First-principles data

Calculations on As substituting for S (next to 2 Hg and 2 Zn) in Cd2Hg2ZnS5 [I-4m2] (20% As) with HSE06 yield a theoretical HOMO-LUMO gap of 0.000 eV.
With HSE06, we obtain for SrAlGaS4 [I222, #23] a V/N of 24 Å3/atom.
Calculations on GeTaO3 [C2, #5] with PBEsol yield a heat of formation of -2.1 eV/atom.
Calculations on a 2D slab of Pt3S2TeSe3 with PBEsol (remark: doubtful) yield a valence band maximum below the vacuum level of 5.5 eV.
With r2SCAN, we obtain for Hf3Cd2HgGa6 [C2/m, #12] a calculated density of 10.63 g cm⁻³, an average nearest-neighbor distance of 2.904 Å, an a-axis length of 10.01 Å, a length of lattice vector b of 5.993 Å, a unit cell dimension c of 7.197 Å and a β (conventional cell) of 93.22 degrees.
Calculations on the (1 1 0) surface of half-Heusler YbPtSb (9.2 Å thick layer) with HSE06 (remark: doubtful: it includes the strain energy of another functional's geometry) yield an E_surf of 0.7 J m⁻².
Calculations on the (1 0 0) surface of Y4SiSe3 [I4/mmm, #139] (5.7 Å thick layer) with r2SCAN (remark: doubtful) yield an electronic DOS in a window of about ±0.2 eV centered on the Fermi energy of 0.375 states/eV per atom.
Calculations on the (100) surface of Pt5Sn [Cmmm] (10.0 Å film) with optB86b-vdW yield a theoretical energy gap of 0.0 eV.
With TASK, we obtain for the (1 0 0) surface of ordered GaP0.5As0.5 [Pca2_1, #29] (10.2 Å thick layer) a valence band maximum below the vacuum level of 5.2 eV.
With HSE12, we obtain for neutral O at an interstitial site in ScRhNi2B [P4/mmm, #123] (periodic cell with 30 atoms) an electronic DOS in a window of about ±0.4 eV centered on the Fermi energy of 0.325 states/eV per atom.
With PBEsol, we obtain for Cs2ScCoBr6 [P-3m1, #164] a bulk modulus B0 of 17 GPa.
With r2SCAN, we obtain for a neutral native B interstitial in Ca3Pt6B2Si [C2/m, #12] (periodic cell with 36 atoms) an electronic DOS in a window of about ±0.4 eV centered on the Fermi energy of 0.312 states/eV per atom.
Calculations on the (010) surface of RbAu2PSe4 [I222] (12.0 Å film) with HSE06 yield an E_surf of 0.1 J m⁻².
Calculations on Ga3Al4As2Sb5 [P1, #1] with HSE06 yield a theoretical largest eigenvalue gap in the neighborhood of the Fermi level of 1.262 eV and a theoretical HOMO-LUMO gap of 1.262 eV.
With PET-MAD-S 1.6 (machine-learned potential), we obtain for Ca4Ag2CN [Amm2, #38] a bulk modulus B0 of 48 GPa.
Calculations on RuPt [P4/mmm, #123] with PET-OMat-S (machine-learned potential) yield a V/N of 15 Å3/atom.
Calculations on Pd8InAl2 [C2/m, #12] with HSE12 yield a theoretical energy gap of 0.0 eV.
Calculations on Pb incorporated on the Si sublattice in Ba2Pt5Si [I4mm, #107] (1 out of 4) with r2SCAN+rVV10 yield an electronic DOS in a window of about ±0.4 eV centered on the Fermi energy of 0.340 states/eV per atom.
Calculations on the (11-20) surface of Mg2STe [R3m] (10.6 Å film) with HISS+SOC yield a valence band maximum below the vacuum level of 6.2 eV.
Calculations on Pt incorporated on the Pd sublattice in CaPd3Au2 [P6/mmm, #191] (x_Pt = 16.7%) with HSE06 yield an electronic DOS in a window of about ±0.4 eV centered on the Fermi energy of 0.345 states/eV per atom.
Calculations on Si substituting for Al (site 1 of 3) in InAl5 [P4/mmm] (1 in 20) with r2SCAN+SOC (remark: doubtful) yield a substitution energy of 0.5 eV.
Calculations on the (110) surface of Sc8FeCu2 [C2/m] (8.9 Å film) with HSE06 (remark: doubtful: it includes the strain energy of another functional's geometry) yield an E_surf of 1.6 J m⁻².
With mBEEF, we obtain for Ir incorporated on the Si sublattice (site 3 of 4) in 8H-carborundum (x_Ir = 4.17%) a theoretical largest eigenvalue gap in the neighborhood of the Fermi level of 0.743 eV and a theoretical HOMO-LUMO gap of 0.000 eV. Measurements on undoped SiC (8H, P63mc) find a band gap of 2.86 eV (indirect, exciton gap).
With r2SCAN, we obtain for Au substituting for Ru (next to 6 Ru and 8 Ti) in ScTi2Ru3 [P4/mmm] (1 in 12) an a-axis length of 3.119 Å, a unit cell dimension c of 9.416 Å, an average distance from the impurity site to the 14 nearest atoms of 2.892 Å and a per-atom volume change ΔV/V0 of 1.614 %.